First-principles data

Calculations on a Sr_Ga center in alpha-GaN (charge 0, spin 1/2, about Cs symmetry, nucleus: Ga with 4 N at 1.92 to 1.98 Å, 1.98 Å from the atom with the most spin) with PBEsol on HSE06 geometries (remark: the isotropic part lacks core polarization) yield a gallium-69 contact hyperfine constant of -52.6 MHz and a b(⁶⁹Ga) (axial hf term, A∥ = a + 2b) of -2.21 MHz.

Calculations on a Sr_Ga center in beta-Ga2O3 (C2/m) (charge 0, spin 1/2, on the Ga site with 6 O at a mean 2.00 Å, about C1 symmetry, nucleus: Ga with 4 O at 1.82 to 1.86 Å, 2.92 Å from the atom with the most spin) with PBEsol on HSE06 geometries (remark: a lower, rearranged state exists; the isotropic part lacks core polarization) yield a gallium-69 contact hyperfine constant of -35.1 MHz and a b(⁶⁹Ga) (axial hf term, A∥ = a + 2b) of -0.55 MHz.